DFT results

Within r2SCAN+rVV10, BiSbTe3 (space group P21/m) is found to have an absolute value of the nuclear quadrupole coupling constant of antimony of 43.2 MHz and a highest ν_NQR(Sb) of 12.0 MHz.
CaPd3Au2 (space group P6/mmm) was studied in r²SCAN, where its NN Pd–Pd separation equals 2.70 Å, its shortest Pd–Au distance equals 2.74 Å and its shortest Ca–Au distance equals 3.11 Å.